| compound | system | theory | remark | Bader effective charge of oxygen in the ground state [e] | final-state Bader charge of O, including the core-hole charge [e] |
|---|---|---|---|---|---|
| α-cristobalite SiO2(101) slab with single (Q3) silanols at a coverage of 4.9 nm⁻² | surface O atom (bonded to Si, and to Si of the adsorbate; level with the adsorbate-free surface's top heavy atom) beside the adsorbed product of the step O-SiMe2(NMe2)* + HCOOH → O-SiMe2(O2CH)* + HNMe2 (earlier: SiMe2(NMe2)2 binds at O-H and loses NMe2 as HNMe2), areal coverage of 0.61 per square nanometer | r2SCAN on r2SCAN+rVV10 geometries | the product may have lower forms | -1.63 | -0.91 |